Calculated properties

According to DFT (PBE), the PdAu2(001) surface (I4/mmm) (12.1 Å slab) (remark: doubtful: the k-mesh, or the interpolation on it, may be too coarse) has a density of states within about 0.2 eV of the Fermi level of 0.433 states/eV per atom.

According to WC, the RhAl3(111) surface (Pm-3m) (8.9 Å slab) has a density of states within about 0.2 eV of the Fermi level of 0.393 states/eV per atom.

According to WC+SOC, the delta-hafnium nitride(001) surface (6.8 Å slab) has a density of states within about 0.2 eV of the Fermi level of 0.303 states/eV per atom.

According to DFT (PBEsol), the (11-20) surface of AuCuSnBi (P3m1) (4.4 Å film) has a density of states within about 0.2 eV of the Fermi level of 0.358 states/eV per atom.

At the DFT-LDA level, the Ge5Si3C2(010) surface (Cm) (5.5 Å slab) shows a density of states within about 0.2 eV of the Fermi level of 0.346 states/eV per atom.

At the PW91 level, the (110) surface of Au (Fm-3m) (13.0 Å film) shows a density of states within about 0.2 eV of the Fermi level of 0.274 states/eV per atom.

According to DFT (PBEsol), the (010) surface of TaWSi4 (Cmmm) (8.0 Å film) has a density of states within about 0.2 eV of the Fermi level of 0.392 states/eV per atom.

At the vdW-DF-cx level, the B2 cobalt aluminide(110) surface (12.0 Å slab) shows a density of states within about 0.2 eV of the Fermi level of 0.509 states/eV per atom.

According to r2SCAN meta-GGA, a (001) film of Ta3GeSi5 (t_film ≈ 13 Å, surface ∥ parent {0001}_hex) has a density of states within about 0.2 eV of the Fermi level of 0.594 states/eV per atom.

At the DFT (PBEsol) level, Ta3Nb2 (C2/m) shows a density of states within about 0.2 eV of the Fermi level of 1.301 states/eV per atom.

According to DFT-LDA, the LiZrNbCu(010) surface (Pmm2) (6.5 Å slab) has a density of states within about 0.2 eV of the Fermi level of 1.037 states/eV per atom.

At the DFT (PBEsol) level, the (110) surface of Nb2Cr2CN (P4mm) (4.3 Å film) shows a density of states within about 0.2 eV of the Fermi level of 0.608 states/eV per atom.

At the DFT (PBEsol) level, the L12 TaCo3(111) surface (4.1 Å slab) shows a density of states within about 0.2 eV of the Fermi level of 1.852 states/eV per atom.

At the DFT (PBE) level, the (101) surface of CuO (P42/mmc) (7.6 Å film) shows a density of states within about 0.2 eV of the Fermi level of 0.678 states/eV per atom.

At the DFT (PBEsol) level, a (110) film of InN (about 8 Å thick, with Ti for the outermost In) shows a density of states within about 0.2 eV of the Fermi level of 0.487 states/eV per atom, a spin polarisation near the Fermi level of 59.39 % and a largest spin moment on one atom of 0.430 μB.

According to DFT (PBEsol), the Y2AlSi2(100) surface (Immm) (8.2 Å slab) (remark: doubtful) has a density of states within about 0.2 eV of the Fermi level of 0.741 states/eV per atom.

According to DFT (PBEsol), a (0001) film of Ru2Ir (roughly 13 Å in thickness, a {111} face of the cubic parent, outermost ruthenium substituted with cobalt) has a density of states within about 0.2 eV of the Fermi level of 1.281 states/eV per atom, a spin polarisation near the Fermi level of -35.22 % and a largest spin moment on one atom of 1.764 μB.

At the DFT (PBEsol) level, the CoCuAl2(100) surface (Pmn2_1) (8.2 Å slab) shows a density of states within about 0.2 eV of the Fermi level of 0.376 states/eV per atom.

At the DFT (PBEsol) level, the (100) surface of GaSb (I-4m2) (10.9 Å film) (remark: doubtful) shows a density of states within about 0.2 eV of the Fermi level of 0.370 states/eV per atom.

According to DFT-LDA, ZrTiSi4 (Amm2) has a density of states within about 0.2 eV of the Fermi level of 0.231 states/eV per atom.

According to DFT-LDA, PdAl2 (Fm-3m) has a density of states within about 0.2 eV of the Fermi level of 0.388 states/eV per atom and a mean Fermi velocity of 10.53 10⁵ m/s.

At the DFT (PBE) level, a (010) film of Ti2GaSi (around 10 Å in thickness, indices relative to the ordered structure's axes, outermost Ga exchanged for Cd) shows a density of states within about 0.2 eV of the Fermi level of 0.885 states/eV per atom, a spin polarisation near the Fermi level of -7.17 % and a largest spin moment on one atom of 0.671 μB.

According to DFT (PBEsol), the TiZrCN(110) surface (P4/mmm) (9.0 Å slab) has a density of states within about 0.2 eV of the Fermi level of 0.264 states/eV per atom.

At the DFT-LDA level, the (110) surface of GaSnTe2 (P4/mmm) (15.2 Å film) shows a density of states within about 0.2 eV of the Fermi level of 0.510 states/eV per atom.

According to DFT (PBEsol), the Nb2W3Mo2(100) surface (C2/m) (4.9 Å slab) has a density of states within about 0.2 eV of the Fermi level of 1.351 states/eV per atom.

At the DFT-LDA level, the (100) surface of TiGeSi (Fdd2) (4.9 Å film) shows a density of states within about 0.2 eV of the Fermi level of 0.502 states/eV per atom.

According to DFT-LDA, the (0001) face of Mg (magnesium) (R-3m) (20.8 Å slab) has a density of states within about 0.2 eV of the Fermi level of 0.427 states/eV per atom.

At the DFT-LDA level, a (11-20) film of TaN (tantalum nitride) (≈7 Å thick, Ta → W substitution at the outermost Ta sites) shows a density of states within about 0.2 eV of the Fermi level of 0.477 states/eV per atom.

According to DFT (PBE), a (001) film of Fe (iron) (≈14 Å thick, Fe → Cu substitution at the outermost Fe sites) (remark: doubtful) has a density of states within about 0.2 eV of the Fermi level of 1.179 states/eV per atom, a spin polarisation near the Fermi level of -25.95 % and a largest spin moment on one atom of 1.880 μB.

According to DFT (PBE), the MnP-type vanadium arsenide(001) surface (6.3 Å slab) has a density of states within about 0.2 eV of the Fermi level of 0.850 states/eV per atom.

At the DFT-LDA level, the RhPtAl2(110) surface (P4/mmm) (4.4 Å slab) shows a density of states within about 0.2 eV of the Fermi level of 0.504 states/eV per atom.

According to DFT (PBEsol), the B20 chromium monosilicide(001) surface (6.8 Å slab) (remark: doubtful) has a density of states within about 0.2 eV of the Fermi level of 0.908 states/eV per atom.